1. In6GaAlN8 [Pm], neutral N interstitial, 32-atom cell, from the pure elements: GGA-PBEsol defect formation enthalpy ΔH_f 2.49 eV
2. tetragonal BeCdSe2 [I-42d], neutral point defect V_Be, supercell of 32 atoms: mTASK (remark: doubtful) net μ_spin per cell 1.947 μB
3. monoclinic Be2SSe4Zn3 (010) surface [Cm], 7.6 Å thick film: HSE calculated band gap E_g 3.59 eV
4. ZrWMo2S8 [P3m1], In substituting for Mo (site 2 of 2), 1 in 8: r2SCAN+rVV10 density of states within about 0.4 eV of the Fermi energy 0.245 states/eV per atom